Calculated properties

DFT-PBEsol gives Ag$_8$Au$_3$ (100) (C2/m, #12) (film thickness 4.4 Å) a surface energy of 1.2 J/m2.
DFT (LDA) gives an atomically thin sheet of Mo$_3$W$_2$S$_9$Se (Cm, #8) (1 ML) (remark: doubtful) an ionization potential of 6.0 eV.
MS-B86bl predicts that alpha-Pt$_3$Nb (100) (film thickness 4.6 Å) has a computed band gap of 0.0 eV.
PBEsol+DMFT predicts that VTa$_3$ (Fm-3m, #225) has a computed band gap of 0.0 eV.